Simulation summary

## Ba3AlF9 (Pnma), interstitial H, in the growth that favours it most
r2SCAN with HSE06 band edges results
formation energy with Fermi level in mid gap: 1.16 eV

## Mg3MoN4 (Pmn21, No. 31), Va_N, 4b lattice site, (x, y, z) = (0.23, 0.68, 0.6), host decomposition phases as chemical reservoirs
r2SCAN with HSE06 band edges results
remark: further charges may be stable
formation energy with Fermi level in mid gap: 2.08 eV

## MgZnSe2 (P3m1, No. 156), Al_Zn, optimal growth conditions for forming the defect
r2SCAN+rVV10 with HSE06 band edges results
formation energy with Fermi level in mid gap: -0.42 eV

## Sr2ZnPdO5 (Cmc21, No. 36), N_O, 4a site at x = 0, y = 0.27, z = 0.03, in equilibrium with the competing phases the host would decompose into
r2SCAN with HSE06 band edges results
formation energy with Fermi level in mid gap: 4.17 eV